First-principles data

electron-impact dissociative attachment of CrO2F2 gas forming CrO2F and F⁻ by B2GP-PLYP-D3(BJ)//ωB97X-D3(BJ) (remark: not checked against measurements; the double hybrid and the other functionals disagree; spin-contaminated) → thermochemical threshold at 0 K 4.00 eV
electron-impact dissociative attachment of AlH2(NiPr2) gas forming AlH(NiPr2) and H⁻ by B2GP-PLYP-D3(BJ)//ωB97X-D3(BJ) (remark: not checked against measurements) → thermochemical threshold at 0 K 3.05 eV
gas-phase dissociative ionization e⁻ + GaMe(nPr) → Ga(nPr)⁺ + CH3 + 2 e⁻ by B2GP-PLYP-D3(BJ)//ωB97X-D3(BJ) (remark: not checked against measurements) → thermochemical threshold at 0 K 8.66 eV
the gas-phase ion-pair formation e⁻ + SbH3 → SbH2⁺ + H⁻ + e⁻ by r²SCAN-D4//ωB97X-D3(BJ) (remark: not checked against measurements) → thermochemical threshold at 0 K 10.92 eV
gas-phase dissociative electron attachment e⁻ + CF3COMe → CF3 + CH3CO⁻, parent molecule: 1,1,1-trifluoroacetone by B2GP-PLYP-D3(BJ)//ωB97X-D3(BJ) (remark: not checked against measurements) → thermochemical threshold at 0 K 3.18 eV
gas-phase dissociative ionization e⁻ + tBuCOOH → CH3C(CH2)(CH3)C(O)OH⁺ (rearranged) + H + 2 e⁻, parent molecule: pivalic acid by CCSD(T)//ωB97X-D3(BJ) → thermochemical threshold at 0 K 11.21 eV
CHFCl⁻ + F dissociation channel of electron attachment to an isolated CHF2Cl molecule by PBE0-D3(BJ)//ωB97X-D3(BJ) (remark: not checked against measurements) → thermochemical threshold at 0 K 3.99 eV
the gas-phase dissociative electron attachment e⁻ + IrF6 → IrF5⁻ + F by ωB97M-V//ωB97X-D3(BJ) (remark: not checked against measurements; far from the other functionals; includes a large, rough spin-orbit shift) → thermochemical threshold at 0 K -2.22 eV
electron-impact ion-pair formation from gas-phase Ru(C2H4)(CO)2 producing Ru(CO)2⁻ and C2H4⁺ by r²SCAN-D4//ωB97X-D3(BJ) (remark: not checked against measurements) → thermochemical threshold at 0 K 10.40 eV
gas-phase DEA channel HfO(OH)2 + e⁻ → HfO(OH)⁻ + OH by r²SCAN-D4//ωB97X-D3(BJ) (remark: not checked against measurements) → thermochemical threshold at 0 K 3.74 eV
gas-phase dissociative electron attachment e⁻ + PH2(OiPr) → PH(OiPr)⁻ + H by r²SCAN-D4//ωB97X-D3(BJ) (remark: not checked against measurements) → thermochemical threshold at 0 K 2.39 eV
PH2⁻ + F dissociation channel of electron attachment to an isolated PH2F molecule by B2GP-PLYP-D3(BJ)//ωB97X-D3(BJ) (remark: not checked against measurements) → thermochemical threshold at 0 K 3.56 eV
electron-impact cracking of HfH3(SH) gas to HfH3⁺ + SH + 2e⁻ by B2GP-PLYP-D3(BJ)//ωB97X-D3(BJ) (remark: not checked against measurements) → thermochemical threshold at 0 K 11.69 eV
gas-phase dissociative electron attachment e⁻ + Si(iBu)Cl2 → Si(iBu)Cl⁻ + Cl by B2GP-PLYP-D3(BJ)//ωB97X-D3(BJ) (remark: not checked against measurements) → thermochemical threshold at 0 K 2.51 eV
the gas-phase dissociative ionization e⁻ + IrF4 → IrF3 + F⁺ + 2 e⁻ by B2GP-PLYP-D3(BJ)//ωB97X-D3(BJ) (remark: not checked against measurements) → thermochemical threshold at 0 K 21.17 eV
the gas-phase dissociative ionization e⁻ + WS2 → WS⁺ + S + 2 e⁻ by ωB97M-V//ωB97X-D3(BJ) (remark: not checked against measurements; a ground state's spin is unsure) → thermochemical threshold at 0 K 12.63 eV
gas-phase DEA channel NbCl5(PH3) + e⁻ → NbCl5⁻ + PH3 by ωB97M-V//ωB97X-D3(BJ) (remark: not checked against measurements; far from the other functionals) → thermochemical threshold at 0 K -2.88 eV
gas-phase ion-pair formation e⁻ + ZnMe(OEt) → ZnMe⁻ + OEt⁺ (rearranged) + e⁻ by B2GP-PLYP-D3(BJ)//ωB97X-D3(BJ) (remark: not checked against measurements) → thermochemical threshold at 0 K 9.26 eV
electron-induced dipolar dissociation of gaseous CH2Cl2 into Cl⁻ and CH2Cl⁺ by B2GP-PLYP-D3(BJ)//ωB97X-D3(BJ) (remark: not checked against measurements) → thermochemical threshold at 0 K 8.45 eV
electron-impact cracking of SiF(OSiH3) gas to SiF⁺ + SiH3O + 2e⁻ by r²SCAN-D4//ωB97X-D3(BJ) (remark: not checked against measurements) → thermochemical threshold at 0 K 13.02 eV
gas-phase DEA channel ZnCl(NC4H8) + e⁻ → ZnCl⁻ + NC4H8, ligand: pyrrolidino by r²SCAN-D4//ωB97X-D3(BJ) (remark: not checked against measurements) → thermochemical threshold at 0 K 0.52 eV
gas-phase EI fragmentation pathway ZrHF2 + e⁻ → ZrHF + F⁺ + 2e⁻ by ωB97M-V//ωB97X-D3(BJ) (remark: not checked against measurements) → thermochemical threshold at 0 K 24.37 eV
electron-induced dipolar dissociation of gaseous IrHCl3 into H⁻ and IrCl3⁺ by CCSD(T)//ωB97X-D3(BJ) (remark: not checked against measurements; a ground state's spin is unsure) → thermochemical threshold at 0 K 11.36 eV
gas-phase EI fragmentation pathway NiFCl + e⁻ → NiF + Cl⁺ + 2e⁻ by ωB97M-V//ωB97X-D3(BJ) (remark: not checked against measurements) → thermochemical threshold at 0 K 17.12 eV
gas-phase EI fragmentation pathway XeF3 + e⁻ → XeF2 + F⁺ + 2e⁻ by r²SCAN-D4//ωB97X-D3(BJ) (remark: not checked against measurements) → thermochemical threshold at 0 K 18.03 eV
gas-phase dissociative ionization e⁻ + CuCl(C2Me2) → CuCl⁺ + MeC≡CMe + 2 e⁻, C2Me2: 2-butyne by B2GP-PLYP-D3(BJ)//ωB97X-D3(BJ) (remark: not checked against measurements) → thermochemical threshold at 0 K 12.01 eV
gas-phase dissociative electron attachment e⁻ + SiF3(OiPr) → SiF3 + OiPr⁻ by B2GP-PLYP-D3(BJ)//ωB97X-D3(BJ) (remark: not checked against measurements) → thermochemical threshold at 0 K 3.70 eV
gas-phase EI fragmentation pathway AsOCl2 + e⁻ → AsCl2 + O⁺ + 2e⁻ by PBE0-D3(BJ)//ωB97X-D3(BJ) (remark: not checked against measurements) → thermochemical threshold at 0 K 17.07 eV
gas-phase dissociative electron attachment e⁻ + MoCp2H2 → MoCpH2 + Cp⁻ by PBE0-D3(BJ)//ωB97X-D3(BJ) (remark: not checked against measurements) → thermochemical threshold at 0 K 3.15 eV
gas-phase EI fragmentation HfCl(OH)2 + e⁻ → [Hf(OH)2]⁺ + Cl + 2e⁻ by PBE0-D3(BJ)//ωB97X-D3(BJ) (remark: not checked against measurements) → thermochemical threshold at 0 K 11.63 eV
gas-phase dissociative ionization e⁻ + TaCl5(NHMe2) → TaCl4(NHMe2)⁺ + Cl + 2 e⁻ by B2GP-PLYP-D3(BJ)//ωB97X-D3(BJ) (remark: not checked against measurements) → thermochemical threshold at 0 K 10.23 eV
electron-impact dissociative attachment of VOF gas forming VO and F⁻ by B2GP-PLYP-D3(BJ)//ωB97X-D3(BJ) (remark: not checked against measurements) → thermochemical threshold at 0 K 2.31 eV